First-principles data

crystal	space group	system	functional	remark	result	expt.
Li4SiGeS6	Cm	-	PBEsol+D3(BJ)	-	volume 18.8 Å³ per atom	-
ZnMgSeTe	R3m	point defect As_Se, 1 of 7 replaced	DFT (r2SCAN)	-	lattice constant a 4.262 Å; lattice constant c 21.09 Å; mean distance from the doped site to its 4 nearest neighbours 2.490 Å; change in volume per atom 0.046 %	-
MoNb2ZrS8	Pmm2	-	r²SCAN+D3(BJ)	-	spin polarisation near the Fermi level 21.20 %; shear modulus (Hill average) 26.50 GPa; Young's modulus (Hill average) 67.69 GPa; largest spin moment on one atom 0.436 μB; Poisson's ratio (Hill average) 0.277	-
Ir3Ru3W2	P-6m2	-	DFT (LDA)	-	density of states within about 0.4 eV of the Fermi level 0.595 states/eV per atom	-
PdRh2Sb	I4/mmm	neutral point defect Va_Rh, 32-atom supercell	DFT (PBEsol)	-	density of states within about 0.4 eV of the Fermi level 0.864 states/eV per atom	-
Al3ZnY4 (1 1 0)	P4/mmm	d_slab = 7.5 Å	HSEsol	-	calculated band gap 0.00 eV	-
Al2Co3Ti	P4/mmm	-	BEEF-vdW	-	density of states within about 0.4 eV of the Fermi level 0.607 states/eV per atom; spin polarisation near the Fermi level 26.88 %; largest spin moment on one atom 0.475 μB	-
La2CoPdC	P4/mmm	neutral La vacancy, 30-atom cell, from the pure elements	DFT (PBEsol)	-	defect formation energy 2.98 eV	-
GaS	C2/m	sheet, 3 layers	HSE06+D3(BJ)	-	electron affinity 3.35 eV	-
AlAu	P-31m	-	HSE03	-	density of states within about 0.4 eV of the Fermi level 0.176 states/eV per atom	-
Al7Ag2Y3	C2/m	point defect Zn_Al (6-fold site), 1 of 21 replaced	r²SCAN+rVV10	-	density of states within about 0.4 eV of the Fermi level 0.363 states/eV per atom	-
NiHfSi2	P4/nmm	-	DFT (LDA)	-	density of states within about 0.4 eV of the Fermi level 0.600 states/eV per atom	-
ZnIrLa (11-20)	P-6m2	d_slab = 8.6 Å	GAM	-	density of states within about 0.2 eV of the Fermi level 0.551 states/eV per atom	-
TaOI2	C2/m	2D sheet, 1 ML	HISS	doubtful	hole mass (harmonic mean over directions) 1.338 m_e	-
W2Ta	I4/mmm	point defect Mo_W, 1 of 18 replaced	hybrid DFT (HSE06)	-	substitution energy -0.13 eV	-
Cu2Au3	P-3m1	-	DFT (PBEsol)	-	density of states within about 0.4 eV of the Fermi level 0.331 states/eV per atom	-
WTe2 (tungsten(IV) telluride)	P-6m2	2D sheet, 1 ML	hybrid DFT (HSE06)	-	calculated smallest direct gap 1.474 eV	-
Zn6Cu2Mn (0 1 0)	C2/m	d_slab = 7.6 Å	DFT (r2SCAN)	not the ground state	largest spin moment on one atom 4.130 μB	-
Cu3Au-type Cu3Pt	-	point defect Hf_Cu, 1 of 24 replaced	SevenNet-0 (machine-learned potential)	-	substitution energy -1.70 eV	-
HfGe2 (hafnium digermanide)	P6222	(0001) facet, d_slab = 11.6 Å	HSEsol	-	calculated band gap 0.00 eV	bulk HfGe2 (Cmcm): band gap 0 eV (a metal, no gap)
TiHfS4 (0 0 1)	P21	d_slab = 12.2 Å	BLYP	-	electron affinity 4.30 eV	-
Ga4BaO7	Pmn21	point defect Zn_Ga (site 2 of 2), 1 of 16 replaced	r²SCAN+rVV10	-	calculated widest gap near the Fermi level 3.133 eV; calculated gap between filled and empty levels 0.205 eV	-
ScNiAlN	P4/nmm	(100) surface, 9.9 Å film	r²SCAN+rVV10	-	density of states within about 0.2 eV of the Fermi level 0.489 states/eV per atom	-
CuHfP2	P4/nmm	(101) surface, 9.9 Å film	DFT (PBEsol)	-	surface energy 1.46 J/m²	-
BiY2SbO8 (0 1 0)	Cmmm	d_slab = 10.8 Å	DFT (r2SCAN)	-	surface energy 0.77 J/m²	-
AgNi2Ti2	P4/mbm	-	DFT (r2SCAN)	-	density of states within about 0.4 eV of the Fermi level 0.747 states/eV per atom	-
Sn2Pb5S5Se2	Cm	-	DFT (r2SCAN)	-	lattice constant a 7.329 Å; lattice constant b 4.234 Å; lattice constant c 24.32 Å	-
Ga3Co2RhZr3 (10-10)	P-62m	d_slab = 12.0 Å	HSEsol	-	density of states within about 0.2 eV of the Fermi level 0.516 states/eV per atom	-
Sr4Ba5 (1 0 0)	I4/mmm	d_slab = 7.2 Å	DFT (PBEsol)	-	surface energy 0.39 J/m²	-
In2Rh (1 1 1)	Fm-3m	d_slab = 3.6 Å	r²SCAN+SOC	doubtful	density of states within about 0.2 eV of the Fermi level 0.615 states/eV per atom	-
HfCu2Ba2S5	C2/m	neutral point defect Va_S (next to 1 Cu), relative to the pure elements, supercell of 30 atoms	r²SCAN+D3(BJ)	-	defect formation energy 4.12 eV	-
Sn3Si2	Imm2	-	GFN1-xTB (tight binding)	-	volume 27.9 Å³ per atom	-